Computed values

* Si0.5Ge0.5(001) 2×1, H-covered, strained to Si, −2.0%, reaction H* + H* → H2(g) (recombinative desorption) at the two atoms of one dimer (Si-H and Si-H), in-plane supercell area 2.36 nm²: transition-state theory on RPBE//r2SCAN+rVV10 (remark: r2SCAN+rVV10 missed its lab check on barriers; one random arrangement of the alloy) log10 k (k in s⁻¹) at 400 °C -4.7, log10 k (k in s⁻¹) at 600 °C -0.5, log10 k (k in s⁻¹) at 800 °C 2.1, log10 k (k in s⁻¹) at 1000 °C 3.9
* nitrided 4H-SiC/SiO2 stack with (0001) and (000-1) interfaces, N atom (bonded to 3 Si at 1.72 to 1.73 Å; 1.0 Å into the amorphous SiO2 from the interface at the Si face (0001) of 4H-SiC) in a stack: HSE06 ΔSCF (remark: atoms' shifts narrowly missed their lab check; one small model of the interface) N 1s XPS peak position in binding energy (4H-SiC VBM at zero, calibrated to one measured peak) 396.03 eV
* gaseous TeI4, name: tellurium tetraiodide: ωB97M-V without VV10//ωB97X-D3(BJ) (remark: not checked against measurements) mean static electronic polarisability 30.9 Å³
* an adlayer of atomic Ti on N/Ti-terminated TiN(100), 1.07 nm² cell: rev-vdW-DF2 (remark: the program warned about an electronic state) φ (coverage 14.9 nm⁻²) 3.95 eV, adsorbate Bader charge, averaged over the adlayer, at 14.9 adsorbates/nm² 0.23 e
* Zn/Nb co-doped rocksalt GaN with 4.17% Zn and 2.08% Nb on the cation sites, 0 GPa, Ga45Zn2NbN48 quasirandom supercell, single configuration: PBEsol (remark: not checked against measurements) a lattice parameter 4.232 Å
* gaseous SnH2(OH), name: dihydrido(hydroxo)tin: ωB97M-V//ωB97X-D3(BJ) energy of the optimised cation relative to the vertically ionised molecule -0.98 eV, energy of the optimised anion relative to the vertically formed anion -0.64 eV
* gas-phase reaction RuCp2 + H2O → RuCp(OH) + CpH: ωB97M(2)//PBE0-D3(BJ) (remark: not checked against measurements; the saddle lies below the separated products; the barrier from the reactants' complex may be much higher) single-step enthalpy of the transition state relative to separated reactants at 298 K 225.9 kJ mol⁻¹
* bare Ru(0001) surface, reaction [C5H6O2]H* + Ru(EtCp)(dmpd) → [C5H6O2]Ru(EtCp)* + Hdmpd (Ru(EtCp)(dmpd) = (2,4-dimethylpentadienyl)(ethylcyclopentadienyl)ruthenium) at a full inhibitor layer of acetylacetone (enol) (bound by Hacac → C5H7O2* + ½ H2; 2.5 per nm²), surface cell area 1.57 nm², p = 10 Pa: transition-state theory on r2SCAN+rVV10 (remark: not checked against measurements; from a constrained structure, not a true saddle; the top may be a constrained point on the way into the layer; with estimated vibrations) log10 of the frequency factor for reaction of the adsorbed molecule in s⁻¹ at 250 °C 14.0, log10 of the forward rate constant from the adsorbed state (s⁻¹) at 250 °C -5.3
* bare Pt(111) surface, one impact of a neutral 6.8 eV Xe atom, angle to normal: 45°, impact parameters: 1.37 Å and 0.74 Å (two top-layer Pt atoms), slab temperature: 0 K, depth origin: topmost host atom, positive downward: r2SCAN molecular dynamics (remark: one trajectory, not a mean) projectile depth after 1.3 fs -4.38 Å, projectile depth after 24 fs -3.87 Å, projectile depth after 44.4 fs -3.40 Å, projectile depth after 64.9 fs -2.94 Å, projectile depth after 85.6 fs -2.49 Å, projectile depth after 107.9 fs -2.09 Å
* reaction Mo(NH)(OH)Cl2* → Mo(OH)Cl2* + NH* on β-Mo2N(001): non-spin-polarized r2SCAN+rVV10//rev-vdW-DF2 in VASP (remark: the same calculation in rev-vdW-DF2 missed its lab check; these minima needn't be the lowest) forward reaction barrier relative to the local minimum directly before the TS 1.436 eV, reverse activation energy relative to the adjacent product-side local minimum 1.051 eV
* non-crystalline SiOₓ of composition x = 1.75 (Si40O70 cell), reaction Si-O + HF → Si-F + H-O of one molecule with one Si-O bond, for a single 1.65 Å bond selected for its low transition-state energy, attacked Si coordinated by 3 O and 1 Si, leaving O by 2 Si, Si–O–Si angle 135°: r2SCAN+rVV10 (remark: the glass is a bond-switching model) calculated zone-centre energy gap of the cell prior to the molecule's arrival 4.81 eV, calculated band gap Eg of the simulation cell (Γ point, pre-reactive complex) 4.82 eV, calculated zone-center band gap of the transition-state supercell 4.84 eV, calculated zone-center band gap of the reacted supercell 4.89 eV
* GaMe3 adsorbed on bare Si(100), with buckled dimers (p(2×2)), coverage 0.85 per nm², intact: rev-vdW-DF2//r2SCAN+rVV10 (remark: the same calculation in r2SCAN+rVV10 missed its lab check; at best metastable, as a reacted form is lower in r2SCAN+rVV10) adsorbate binding energy Eb (more negative = stronger binding) -0.53 eV
* aqueous [Hf(C2H3O2)2(OH)2(H2O)2], pentagonal bipyramidal, singlet, ligand bound by 3 carboxyl O; ligand, in any protonation state: acetate: B3LYP-D4/C-PCM with no outer waters Hf–O(carboxy) bond length, shortest 2.185 Å, longest Hf–O(carboxyl) bond length 2.291 Å, shortest hafnium–hydroxide bond length 1.994 Å, longest Hf–O(hydroxo) distance 2.032 Å, shortest hafnium–water bond length 2.262 Å, d_max(Hf–OH2) 2.291 Å
* polar Pca2₁ ZrO2 with cation-site fractions of 6.25% Gd and 6.25% Nb, stress-free, single Zr28Gd2Nb2O64 special quasirandom structure, collective polarization reversal through the nonpolar tetragonal intermediate: PBEsol (remark: not checked against measurements) polarization reversal barrier 29.1 meV per formula unit, ΔE(reversed − initial), same dopant site occupancy -3.6 meV per formula unit, Ps along c (ΔP/2) 53.7 μC/cm²
* clean TiSi2(001) with the C54 structure, full inhibitor layer of aniline (bound by aniline → C6H6N* + H*), in-plane cell area 1.57 nm², areal density of 4.5 molecules/nm²: r2SCAN+rVV10 (remark: the full layer is bonded otherwise than a lone molecule; the slab has a lower form) work function Φ 3.91 eV
* RuAl [Pm-3m], randomly placed interstitial O atoms, 11.8 per 100 lattice sites: PBEsol smallest nearest-neighbour separation between oxygen atoms 2.39 Å, shortest O–Al distance 1.77 Å, shortest O–Ru distance 1.96 Å, smallest nearest-neighbour separation between aluminum atoms 2.60 Å, shortest Al–Ru distance 2.40 Å, smallest nearest-neighbour separation between ruthenium atoms 2.41 Å
* Si2H6 precursor or reactant on a fluorinated monoclinic ZrO2(-111) surface with 18.0 fluorine atoms per nm², intact molecule, surface coverage 0.75 nm^-2: HSE06-D3//r2SCAN+rVV10 (remark: not checked against measurements; the surface is metastable, as it has a lower form) adsorbate binding energy Eb (more negative = stronger binding) -0.56 eV
* amorphous InGaZnO4 (cooled at 270 K/ps), O atom (bonded to 2 In and 1 Zn; to 3 In and 1 Zn without the defect; 3.87 Å from the defect) at interstitial H (charge -1; as a hydroxyl; nearest metals Ga at 2.5 Å, Ga at 2.6 Å, Zn at 2.6 Å, In at 2.7 Å and Ga at 2.8 Å): LAK on r2SCAN geometries (remark: such values missed their lab check; a learned potential made the glass; it may ionize in a larger cell; metals trap two of the electrons, and in HSE06 such forms are almost never as stable as charge +1; includes a lasting rearrangement of the glass) ¹⁷O quadrupole coupling C_Q (eQV_zz/h) 4.03 MHz
* CH3OH(a) → CH2OH(a) + H(a) on the Ir(111) surface with a preadsorbed fluorine density of 3.9 atoms/nm², slab cell with a surface area of 1.03 nm²: harmonic transition-state theory on optB88-vdW//rev-vdW-DF2 (remark: the same calculation in rev-vdW-DF2 missed its lab check on clean surfaces' barriers) log10 k_fwd (s⁻¹) at 200 °C 4.1, log10 k_fwd (s⁻¹) at 300 °C 5.6, log10 k_fwd (s⁻¹) at 400 °C 6.6, common logarithm of the rate constant of the back reaction in s⁻¹ per site, at 300 °C and unit coverages 5.6
* C–Xe pair (neutral atoms, isolated), in the lowest electronic state located: scalar-relativistic r2SCAN highest occupied molecular orbital energy at a separation of 0.45 Å -2.13 eV, highest occupied molecular orbital energy at a separation of 0.5 Å -1.76 eV, highest occupied molecular orbital energy at a separation of 0.6 Å -2.11 eV, highest occupied molecular orbital energy at a separation of 0.7 Å -2.98 eV, highest occupied molecular orbital energy at a separation of 0.8 Å -3.47 eV, highest occupied molecular orbital energy at a separation of 0.9 Å -3.42 eV
* the aqueous cleavage of the Si-O bond of SiF3-OGe(OH)3 (a cluster model of SiGe's oxide) by acid hydrolysis with H3O⁺, 3 further explicit waters, etchant at 1 mol/L, associative path: LC-ωPBE-D3(BJ)/SMD//B3LYP-D4 (remark: this method missed its lab check; probably too high, as the hydronium must stay beside the bond) complexation free energy at 25 °C (reactant complex minus separated reactants) 37.4 kJ mol⁻¹, G(TS1) − G(separated reactants) for Si–O formation at 25 °C 56.8 kJ mol⁻¹, G(first intermediate, adduct) − G(separated reactants) at 25 °C 41.1 kJ mol⁻¹, relative Gibbs energy of TS2 (hydrogen transfer, 25 °C, separated reactants as zero) 53.3 kJ mol⁻¹, Gibbs free energy of the second intermediate (adduct) relative to the separated reactants at 25 °C 53.5 kJ mol⁻¹, Gibbs free energy of the third intermediate (adduct) relative to the separated reactants at 25 °C 49.2 kJ mol⁻¹
* the gas-phase oxidative addition IrCp + SiH2Cl2 → IrH(SiHCl2)Cp: ωB97M-V//ωB97X-D3(BJ) (remark: this method missed its lab check on transition metals' reaction enthalpies; strong spin-orbit coupling is left out) heat of reaction ΔH at 298 K -354.9 kJ mol⁻¹, reaction free energy ΔG at 100 °C and 1 bar -282.0 kJ mol⁻¹, reaction free energy ΔG at 200 °C and 1 bar -262.1 kJ mol⁻¹, reaction free energy ΔG at 300 °C and 1 bar -242.4 kJ mol⁻¹, reaction free energy ΔG at 400 °C and 1 bar -222.7 kJ mol⁻¹
* homoepitaxial Mo adatom at a close-packed step of Mo(110), Ru solute atoms sitting in every other site of the step edge: transition-state theory on PBEsol with r2SCAN+rVV10's prefactor (remark: the same calculation in r2SCAN+rVV10 missed its lab check on barriers; the added element's arrangement is assumed) periphery-diffusion hopping rate per path along the foot of the step at 25 °C 5.2 s⁻¹, periphery-diffusion hopping rate per path along the foot of the step at 100 °C 1100 s⁻¹, periphery-diffusion hopping rate per path along the foot of the step at 250 °C 530000 s⁻¹, periphery-diffusion hopping rate per path along the foot of the step at 400 °C 1.6e+07 s⁻¹
* CH3NH* → CH3* + NH* on the Si-terminated ZrSi2(021) surface (c < a < b): harmonic transition-state theory on r2SCAN+rVV10//rev-vdW-DF2 (remark: the same calculation in rev-vdW-DF2 missed its lab check on barriers) log10 k_fwd (s⁻¹) at 200 °C -11.8, log10 k_fwd (s⁻¹) at 300 °C -7.3, log10 k_fwd (s⁻¹) at 400 °C -4.2, common logarithm of the rate constant of the back reaction in s⁻¹ per site, at 300 °C and unit coverages -15.8